First-principles data

BiSb5Te6 (#156), substitutional Se impurity at the Te site (site 1 of 6), substituted fraction x = 1/18 by PBE+D3 (remark: doubtful: it includes the strain energy of another functional's geometry) => substitution energy E_sub -0.1 eV
CdZn3S3Se (Cm), Cl substituting for Se, under +1.6% of biaxial strain in the (001) plane (on the ordered crystal's own axes), 1 in 4 by MACE-MPA-0 (machine-learned potential) => substitution energy E_sub 0.1 eV